Compound & Symmetry & System & Method & Remark & WF [eV] \\
\hline
ordered Mg$_{0.8}$Zn$_{0.2}$In & No. 123 & (110) face, 8.9 Å thin film & DFT-PBEsol & - & 4.01 \\
Fe4PtNi & - & (110) film, about 8 Å thick (on the ordered crystal's own axes), with Cu for the outermost Fe & HSEsol & - & 4.72 \\
HfTi$_{2}$Si$_{2}$ & No. 127 & (100) face, 10.3 Å thin film & DFT-HSE06 & - & 3.92 \\
MnFe$_{3}$Co & No. 44 & (110) face, 7.9 Å thin film & DFT-r2SCAN & doubtful & 4.97 \\